* NaHg2AlBr6 (space group P1, #1): a learned potential, harmonic, on a structure that the potential relaxed and DFT didn't lowest Γ-point optical phonon frequency from a machine-learned potential (negative if imaginary) 26 cm⁻¹, ω_max(Γ) (MLIP, no LO-TO splitting) 417 cm⁻¹, phonon ω_min over cell-doubling q (ML potential, < 0 if imaginary) 8 cm⁻¹, largest imaginary phonon frequency from a machine-learning potential (given as negative, 0 if none) 0 cm⁻¹, phonon ω_max (MLIP) 430 cm⁻¹, first moment of the normalised phonon DOS from a machine-learned potential 122 cm⁻¹